Computed values

wurtzite GaN [P63mc], Mn on Ga's site next to Sc on Ga's site, charge 0, spin 2, about Cs symmetry, nucleus: Ga with 4 N at 1.92 to 1.95 Å, 3.22 Å from the atom with the most spin, mean of 2 alike by DD-PBE0 on HSE06 geometries (remark: the isotropic part lacks core polarization) → isotropic ⁶⁹Ga hyperfine coupling a 16.2 MHz, axial ⁶⁹Ga hyperfine coupling b (A∥ = a + 2b) 1.05 MHz